DFT results

When Zn8SeTe7 [Pmm2] is calculated with r²SCAN, the hole effective mass (harmonic mean over directions) is 0.271 mₑ. We ran EAM (force field) on Co5Cu3 [R-3m] and found that its stiffness matrix element C44 is 53.00 GPa, its isotropic Poisson ratio (VRH) is 0.326, its longitudinal acoustic velocity (polycrystalline average) is 5.210 km s⁻¹, its shear sound speed (polycrystalline) is 2.649 km s⁻¹ and its elastic-constant Debye temperature T_D is 393.2 K. When Mo2Ta3Nb4 [P-3m1] is calculated with DFT-LDA, the computed E_gap is 0.00 eV. When sodium chromite (NaCrO2) [C2/m] is calculated with GW (G₀W₀@r2SCAN), the computed E_gap is 4.48 eV. When Ti4ZrSe10 [P-3m1] (P = 1 GPa) is calculated with HSE06+D3(BJ), the V/N is 20.4 Å3/atom. When Cd2GeS4 [I-42m] is calculated with MACE-MPA-0 (machine-learned potential), the V/N is 26.1 Å3/atom. When Ti4CoAl3 [Cm] (-0.5% biaxial strain in the (001) plane) is calculated with r²SCAN, the d_max from Al to its first coordination shell is 3.300 angstrom and the strain perpendicular to the (001) plane is 0.586 %. When LaCdSrBaTe4 [Imma] (50% unlike-species pairs, Imma ordering) is calculated with HSE (remark: doubtful: the average over energy may be far from the value at the Fermi level itself, and can even change the other way), the DOS near E_F (about ±0.4 eV) is 0.408 states/eV per atom. We ran r²SCAN on PdCu3Ca2Ge2P2 [C2] (+2.4% biaxial strain parallel to (001), zero out-of-plane strain) and found that its average distance from each atom to its closest neighbor is 2.566 angstrom, its minimum first-shell distance around Cu is 2.412 angstrom and its d_max from Cu to its first coordination shell is 2.500 angstrom. When VW [R-3m] is calculated with MACE-MPA-0 (machine-learned potential), the V/N is 15.3 Å3/atom. We ran MACE-MPA-0 (machine-learned potential) on WCo4NiSi9 [R3m] and found that its softest optical mode frequency at q = 0 (negative if unstable) is 60.45 cm⁻¹. We ran mBEEF on AlAu6 [R-3] (P = 20 GPa) and found that its computed E_gap is 0.00 eV. We ran r²SCAN on Al2GaLa2Sb [P-6m2] and found that its heat of formation is -0.71 eV/atom. When AuCa2O2Cl [R-3m] is calculated with GGA-PBEsol (remark: doubtful), the hole effective mass (harmonic mean over directions) is 6.923 mₑ. We ran optPBE-vdW on CrPt6Sb [P4/mmm] (remark: doubtful: it includes the strain energy of another functional's geometry) and found that its heat of formation is -0.14 eV/atom. When Al2AuNi3 [P6/mmm] (cell parameters taken from Ni3AuIn2) is calculated with r²SCAN (remark: doubtful), the DOS near E_F (about ±0.2 eV) is 0.748 states/eV per atom and the maximum site-projected spin moment is 0.202 Bohr magnetons.